Calculated properties

We ran ωB97X-D3(BJ) on gaseous Te(vinyl)⁻ (singlet, anion of: vinyltellurium) and found that its distance from central Te to ligand C is 2.098 angstrom.